r²SCAN+rVV10 predicts that RbK2Hg3 [Cmcm] has a least plasma energy over polarisations of 2.50 eV, a share of sunlight that a flat surface absorbs of 43 %, a plasmonic quality −ε1/ε2 at 633 nm of 1.28 and a reflectance at 633 nm of 68 %.
r²SCAN+rVV10 predicts that Zn2GeSe4 [I-4] has a Fröhlich coupling α of the electrons of 0.36, a binding of the electrons' large polaron of 9.9 meV, a Fröhlich coupling α of the holes of 0.66, a binding of the holes' large polaron of 18.6 meV, a mean energy of the longitudinal polar phonons of 28 meV and a static permittivity behind the polarons of 10.2.
r²SCAN+rVV10 gives boron triiodide (BI<sub>3</sub>) [P6<sub>3</sub>/m] a density of 4.28 g/cm³ and a cohesive energy of 2.73 eV/atom. In the lab, it shows a density of 3.96 g/cm³ (298 K) and a cohesive energy of 2.38 eV per atom (heats of formation).
r2SCAN gives Lu<sub>2</sub>ZrF<sub>10</sub> [P2<sub>1</sub>] a volume of 16 Å³/atom.
r²SCAN+rVV10 predicts that Hg2Zn2(SO4)3 [R-3c] has a calculated band gap of 4.3 eV.
r2SCAN gives Co<sub>3</sub>Ge<sub>4</sub> [I4<sub>1</sub>22] a magnetic moment of 0.1 μB/atom.
r2SCAN gives BaZnSbH [P3m1] a volume of 24 Å³/atom.
r2SCAN predicts that Zr<sub>3</sub>Mo<sub>3</sub>SiP<sub>2</sub> [P-62m] has a spin polarisation of the current, negative for the minority spin of 0.0 %, a lowest plasma frequency of any direction of 2.02 eV, a highest plasma frequency of any direction of 3.32 eV, a resistivity times mean free path of 21.8 10⁻¹⁶ Ω m², a resistivity times mean free path, along the best axis of 12.6 10⁻¹⁶ Ω m² and a resistivity times mean free path, along the worst axis of 34.2 10⁻¹⁶ Ω m².
r2SCAN predicts that NaBi<sub>2</sub>InO<sub>6</sub> [R3] has a formation energy of -1.4 eV/atom.
r²SCAN+D3 predicts that lithium tetrahydroberyllate (Li<sub>2</sub>BeH<sub>4</sub>) [Fd-3m] has a magnetic moment of 0.0 μB/atom.
r²SCAN+rVV10 predicts that LaCuGeTe<sub>3</sub> [Cmcm] has a static dielectric constant of 64.
r2SCAN gives Li<sub>5</sub>MgAlSi [R3m] a formation energy of -0.2 eV/atom.
PBEsol gives BaCaPt [Pnma] a density of 7.03 g/cm³ and a states at Fermi level of 0.32 per eV per atom.
PET-OMat gives elpasolite Cs<sub>2</sub>KVF<sub>6</sub> a rise of pressure for each kelvin at fixed volume and 300 K by a learned potential of 2.68 MPa/K.
r2SCAN predicts that Na2MgF4 [I4/mmm] has a magnetic moment of 0.0 μB/atom.
HSE06 predicts that RbTa(AsO<sub>4</sub>)<sub>2</sub> [P-3m1] has an electronic permittivity of 2.68, a lowest optical vibration at Γ of -82 cm⁻¹ and a highest vibration at Γ, with the longitudinal shift of 1089 cm⁻¹.
r2SCAN predicts that NiCuAl<sub>2</sub>Si<sub>2</sub> [P-4m2] has a magnetic moment of 0.0 μB/atom.
r²SCAN+rVV10 predicts that magnesium polonide (MgPo) [F-43m] has a density of 5.33 g/cm³, an energy above competing phases of -367 meV/atom and a cohesive energy of 2.86 eV/atom. In the lab, MgPo (NiAs type, P63/mmc) shows a density of 6.7 g/cm³ (calculated from lattice parameters).
r2SCAN gives SrH [P4/nmm] a resistivity at 300 K of 13 μΩ cm.
r²SCAN+rVV10 gives Mg<sub>2</sub>GaTe<sub>2</sub>I<sub>3</sub> [P3m1] a holes' distance to the next band at their edge of 0.00 eV, an electrons' least distance to the next band, among the states near their edge of 2.20 eV, a holes' least distance to the next band, among the states near their edge of 0.00 eV and a mean electron mass within the layers of 0.14 mₑ.
r2SCAN gives ScCrC2 [P63/mmc] a share of sunlight that a flat surface absorbs of 48 %, a plasmonic quality −ε1/ε2 at 800 nm of 0.00, a reflectance at 800 nm of 51 %, a transmittance of daylight through a film 10 nm thick of 38 %, a contrast of the reflectance between polarisations at 800 nm of 7 points and a ratio of the second-greatest to the greatest of the three principal plasma energies of 0.65.
optB86b-vdW gives tetradymite-type Sb<sub>2</sub>Te<sub>2</sub>Se a density of 6.23 g/cm³, an energy above competing phases of -16 meV/atom and a states at Fermi level of 0.00 per eV per atom.
r2SCAN predicts that B2 HfPd has a volume of 18 Å³/atom.
r²SCAN+rVV10 predicts that Ba<sub>2</sub>AsCl [P3m1] has a density of 4.41 g/cm³ and a cohesive energy of 4.21 eV/atom.